First-principles data

4H-SiC (space group P63mc), Cl on C's site next to P on Si's site, 4H polytype, charge 0, Cs symmetry, local vibrational mode: the highest of 3, mostly of atoms other than the defect's P, in a phonon gap by r²SCAN -> kinetic energy fraction of the mode localized on the larger contributor of the 2 C neighbors at 1.81 Å from the defect P 0.61, kinetic energy fraction of the mode localized on a Si neighbor at 2.48 Å from the defect P 0.11, lesser of the fractional contributions to the mode kinetic energy from the 2 C neighbours 1.81 Å away from the P of the defect 0.04, KE(defect P)/KE(mode) 0.03
GaN, pair made of silicon substituting for gallium and a gallium-site vacancy, charge 0, C1 symmetry, local vibrational mode: the 5th highest of 7, in a phonon gap by r²SCAN (remark: the ground state's spin is unsure) -> normalized kinetic energy distribution (KED) weight in the mode for a neighboring N atom 1.70 Å away from the defect's Si 0.36, KE(defect Si)/KE(mode) 0.22, fractional contribution to the mode's kinetic energy from the largest contributor of 3 nitrogen atoms 1.80 Å from the defect's silicon 0.10, proportion of the vibrational mode's kinetic energy carried by an N neighbour 1.80 Å away from the Si of the defect (2nd greatest share of 3 such neighbours) 0.07, fraction of the mode's kinetic energy on a nearby Ga atom (larger contribution of 2 such atoms) 0.07, modal KE fraction (nearby Ga, lower value of 2) 0.06
ZnO, pair made of aluminum substituting for zinc and lithium substituting for zinc, charge 0, Cs symmetry, local vibrational mode: the highest of 10, mainly a stretch of O-Al by r²SCAN -> normalized kinetic energy distribution (KED) weight in the mode for a neighboring O atom 1.76 Å away from the defect's Al 0.56, KE(defect Al)/KE(mode) 0.38, vibration angle of the defect's Al atom with respect to the c-axis 78 deg